When thermal ALD of TiSi2 on Si/Ti-terminated C54-TiSi2(131) (axes a < b < c) from TiI4, then SiH3Cl (doses: 10 Pa for 2 s then 100 Pa for 10 s, with 5 s purges) is calculated with a mean-field microkinetic model on optB88-vdW//rev-vdW-DF2 (worse than guessing on published processes) (remark: this model missed its lab check; some by-products' volatility is assumed; saturation is unsure, as dense layers rebuild the surface; no growth of TiSi2; that may be false, as this functional puts deposition too far uphill), the net Si GPC at 400 °C is 0.17 atoms/nm² and the net Ti GPC at 400 °C is 0.083 atoms/nm².